With rev-vdW-DF2//r2SCAN+rVV10, we obtain for the etch step (*Ge)2(*GeH)GeH + CF2(g) → (*Ge)2GeH-CF2-*GeH (CF2 inserting into the Ge-Ge dimer bond) on germanium (100) surface in the 2×1 reconstruction with one hydrogen atom at each end of every dimer (1.28 nm² cell) (remark: r2SCAN+rVV10 missed its lab check on barriers) an activation barrier (from the adsorbed state) of 0.51 eV, a transition-state energy (relative to the separated reactants) of 0.34 eV, a reverse barrier of 2.36 eV and an overall barrier (largest rise from any state to a later one) of 0.51 eV.

With RPBE//r2SCAN+rVV10, we obtain for the reaction O-H* + SiH2Cl2 → O-SiH2Cl* + HCl (first ligand exchange) on Si(100)-(2×1), with one OH and one H on each dimer, and every OH on the same side of the row (1.18 nm² cell) (remark: r2SCAN+rVV10 missed its lab check on barriers) an activation barrier (from the adsorbed state) of 0.71 eV, a transition-state energy (relative to the separated reactants) of 0.91 eV, a reverse barrier (from the adsorbed products) of 0.59 eV and an overall barrier (largest rise from any state to a later one, desorption included) of 0.91 eV.

Calculations on the etch step (*N)2(*NH)SiF + HF(g) → (*N)(*NH)SiF2 + *NH (HF breaking the Si-N back bond (to *N), with a neighbouring group of the surface as the proton's relay) on Si$_3$N$_4$(0001) (β phase) covered by NH$_2$ at 6.0 per nm² and NH at 6.0 per nm² (1.50 nm² cell) with RPBE//r2SCAN+rVV10 (remark: r2SCAN+rVV10 missed its lab check on barriers) yield an activation barrier (from the adsorbed state) of 2.25 eV, a transition-state energy (relative to the separated reactants) of 1.85 eV and a reverse barrier of 0.96 eV.

With RPBE//r2SCAN+rVV10, we obtain for the reaction O-H* + SiMe3Cl + H2O → O-SiMe3* + HCl + H2O (first ligand exchange) on α-cristobalite SiO$_2$(101) with 4.9 single Si-OH groups per nm² (1.63 nm² cell) (remark: r2SCAN+rVV10 missed its lab check on barriers) an activation barrier (from the adsorbed state) of 1.49 eV, a transition-state energy (relative to the separated reactants) of 1.28 eV and a reverse barrier (from an intermediate) of 1.08 eV.

Calculations on the reaction SiH3Cl(g) → SiH3* + Cl* (dissociative adsorption; SiH3 goes to the Ge atom and Cl to the Si atom) at the two atoms of one dimer (bare Si and bare Ge) on otherwise H-terminated Si(001)-(2×1) (2.36 nm² cell) with ωB97M-V//r2SCAN+rVV10 with a CCSD(T) cluster correction (remark: r2SCAN+rVV10 missed its lab check on barriers) yield an activation barrier (from the adsorbed state) of 0.29 eV, a transition-state energy (relative to the separated reactants) of -0.17 eV, a reverse barrier of 2.09 eV and an overall barrier (largest rise from any state to a later one) of 0.29 eV.

Calculations on the reaction Ti-O + HF → Ti-F + H-O of one molecule with one Ti-O bond in vitreous TiO$_2$ (at the bond with the lowest transition state found) with PBE0-D3(BJ) on r2SCAN+rVV10 geometries (remark: barely checked against measurements; a learned potential made the glass; probably about 0.2 eV too low, to judge by coupled cluster on molecules; the search is unsure in glasses with a metal; the molecule may have easier ways to react; the attacked bond doesn't fully break; includes the molecule's move from another atom, where it may react more easily) yield an activation barrier (from the molecule's lowest state beside the bond) of 0.17 eV.

Calculations on the reaction [C4H9O3P]H* + MoOCl4 → [C4H9O3P]MoOCl3* + HCl at a full inhibitor layer of butylphosphonic acid (bound by BuPO3H2 → PC4H10O3* + ½ H2; 5.9 per nm²), less one molecule per cell, on bare Mo(110) (1.54 nm² cell) with r2SCAN+rVV10 (remark: not checked against measurements; from a constrained structure, not a true saddle; its electronic state is in doubt; the adsorbed precursor is ionized, so this holds only at about one per cell; the reference layer relaxed to a lower form) yield an activation barrier (from the adsorbed state) of 3.34 eV.

With rev-vdW-DF2//r2SCAN+rVV10, we obtain for the reaction Mg(C5H5)2(g) + H* → MgC5H5* + C5H6(g) (exchange with a surface group; the molecule's C atom bonds to the surface group's H atom, and the rest of the molecule stays on the surface) at a surface In atom on H/InN(0001) (H on three top atoms in four, 1.30 nm² cell) (remark: not checked against measurements) an activation barrier (from an intermediate) of 1.10 eV, a transition-state energy (relative to the separated reactants) of 0.12 eV, a reverse barrier (from an intermediate) of 0.73 eV and an overall barrier (largest rise from any state to a later one, desorption included) of 1.10 eV.

Calculations on the reaction BCl3 → BCl2* + Cl* (dissociative adsorption) on clean (110) surface of W (1.13 nm² cell) with RPBE//r2SCAN+rVV10 (remark: r2SCAN+rVV10 missed its lab check on barriers) yield an activation barrier (from the adsorbed state) of 0.14 eV, a transition-state energy (relative to the separated reactants) of -0.71 eV and a reverse barrier of 0.89 eV.

With rev-vdW-DF2//r2SCAN+rVV10, we obtain for the reaction O-H* + PCl3 → O-PCl2* + HCl on amorphous Al$_2$O$_3$ surface bearing 7.2 OH groups per nm² (1.11 nm² cell) (remark: r2SCAN+rVV10 missed its lab check on barriers; a lower path may exist; includes a surface proton's move; one patch of a glass that a learned potential made; other bonds change too; the slab has a lower form) an activation barrier (from the adsorbed state) of 0.79 eV.

Calculations on the reaction Cl* + H* → HCl(g) (recombinative desorption) at an adatom and the nearest rest atom (N-H and Al-Cl) on AlN(0001)-2x2 (N adatoms, otherwise H-covered) (1.00 nm² cell) with RPBE//r2SCAN+rVV10 (remark: r2SCAN+rVV10 missed its lab check on barriers; no saddle was found) yield an activation barrier of 4.20 eV.

With RPBE//r2SCAN+rVV10, we obtain for the reaction H* + H* → H2(g) (recombinative desorption) at neighbouring atoms of two dimers in one row (Si-H and Si-H) on otherwise bare Si(001)-2×1 with one As atom in the nearest like top site that isn't bonded to the site (2.36 nm² cell) (remark: r2SCAN+rVV10 missed its lab check on barriers; a bare dimer is flat rather than buckled in some state) an activation barrier of 2.08 eV and a reverse barrier (from the adsorbed products) of 0.15 eV.

With rev-vdW-DF2//r2SCAN+rVV10, we obtain for the reaction WF6 → WF5* + F* at a full inhibitor layer of butanethiol (bound by BuSH → C4H9S* + ½ H2; 5.6 per nm²) on bare (100) face of TiN (1.78 nm² cell) (remark: not checked against measurements; an unconfirmed saddle; its electronic state is in doubt; other bonds change too; the inhibitors move aside, over an unknown barrier; the reference layer relaxed to a lower form) an activation barrier (from the adsorbed state) of 2.18 eV.

Calculations on the reaction Ta-O + H2O → Ta-OH + H-O of one molecule with one Ta-O bond in vitreous Ta$_2$O$_5$ (at one 2.06 Å bond picked for a low transition state, with the attacked Ta bonded to 5 O, and the leaving O to 2 Ta at an angle of 139° to the bond) with rev-vdW-DF2 on r2SCAN+rVV10 geometries (remark: barely checked against measurements; a learned potential made the glass; other bonds change too; probably about 0.2 eV too low, to judge by coupled cluster on molecules; the search is unsure in glasses with a metal; includes the molecule's move from another atom, where it may react more easily; the attacked bond doesn't fully break) yield an activation barrier (from the molecule's lowest state beside the bond) of 0.32 eV.

Calculations on the etch step *CuI + *I → CuI2(g) (the Cu is an adatom, and takes I from the terrace) on I-covered Cu(111) (1.1 I atoms per nm² on the terrace) (0.88 nm² cell) with rev-vdW-DF2//r2SCAN+rVV10 (remark: not checked against measurements) yield an activation barrier of 0.08 eV and a reverse barrier (from the adsorbed products) of 0.24 eV.

Calculations on the reaction Ru(EtCp)* + H2 → RuH* + EtCpH on hydroxylated monoclinic ZrO2(-111), with 4.5 bridging OH per nm², carrying the product of O-H* + Ru(EtCp)2 → O-Ru(EtCp)* + EtCpH (1.33 nm² cell) with optB88-vdW//r2SCAN+rVV10 (remark: not checked against measurements; a lower path may exist; the precursor's own reaction is doubtful) yield an activation barrier (from the adsorbed state) of 1.17 eV and a transition-state energy (relative to the separated reactants) of 1.06 eV.

Calculations on the etch step *RuO2F + *F → RuO2F2(g) (the Ru is an adatom, and takes F from the terrace) on F-covered Ru(0001) (1.0 F atoms per nm² on the terrace) (1.01 nm² cell) with rev-vdW-DF2//r2SCAN+rVV10 (remark: not checked against measurements; a higher saddle may lie on the way) yield an activation barrier of 0.36 eV and an overall barrier (largest rise from any state to a later one, desorption included) of 4.88 eV.

With HSE06-D3(BJ)//r2SCAN+rVV10, we obtain for the reaction NH2* + H* → NH3(g) (recombinative desorption) at two neighbouring top atoms (Ga-NH2 and Ga-H) on strained H/GaN(0001) (ε$_∥$ = +1.5%, H-covered away from the active site) (H on three top atoms in four, 1.08 nm² cell) (remark: r2SCAN+rVV10 missed its lab check on barriers) an activation barrier of 1.39 eV, a reverse barrier (from the adsorbed products) of 0.57 eV and an overall barrier (largest rise from any state to a later one, desorption included) of 2.65 eV.

With r2SCAN+rVV10, we obtain for the reaction O-H* + TaCl5 → O-TaCl4* + HCl (first ligand exchange) on hydroxylated m-HfO$_2$($\bar{1}$11), OH_t = 2.3 nm⁻² and OH_br = 2.3 nm⁻² (t = terminal, br = bridging) (1.31 nm² cell) (remark: this method missed its lab check on barriers; other bonds change too; the saddle may be that of another motion) an activation barrier (from the adsorbed state) of 1.19 eV, a transition-state energy (relative to the separated reactants) of -1.87 eV, a reverse barrier (from an intermediate) of 0.22 eV and an overall barrier (largest rise from any state to a later one, desorption included) of 1.81 eV.

With RPBE//r2SCAN+rVV10, we obtain for the ligand transfer O* + SiF4 → O-SiF3* + F*, which hands F to a top Mo atom (originally bonded to 6 O) on bare α-MoO3(010) (1.29 nm² cell) (remark: not checked against measurements; a lower path may exist; the slab may be too thin) an activation barrier (from the adsorbed state) of 1.65 eV, a transition-state energy (relative to the separated reactants) of 1.95 eV, a reverse barrier of 0.43 eV and an overall barrier (largest rise from any state to a later one) of 1.95 eV.

Calculations on the reaction Mg(C5H5)2(g) + H* → MgC5H5* + C5H6(g) (exchange with a surface group; the molecule's C atom bonds to the surface group's H atom, and the rest of the molecule stays on the surface) at a surface Ga atom on H/In$_{0.25}$Ga$_{0.75}$N(0001) (H on three top atoms in four, 1.11 nm² cell) with r2SCAN+rVV10 (remark: not checked against measurements; one random arrangement of the alloy) yield an activation barrier (from an intermediate) of 1.22 eV, a transition-state energy (relative to the separated reactants) of 0.09 eV, a reverse barrier (from an intermediate) of 0.46 eV and an overall barrier (largest rise from any state to a later one, desorption included) of 1.81 eV.